First-principles data

Crystal	System	Method	Nuclear quadrupole coupling constant (NQCC) of gallium-69 [MHz]	∫(ρ↑ − ρ↓) dV over the atom's Voronoi cell [electrons]
GaN (gallium nitride)	In-vacancy pair (InGa–VGa), charge 0, spin 3/2, about Cs symmetry, nucleus: Ga with 4 N at 1.93 to 1.94 Å, 3.91 Å from the atom with the most spin, mean of 2 alike	r2SCAN on HSE06 geometries	6.83	-0.003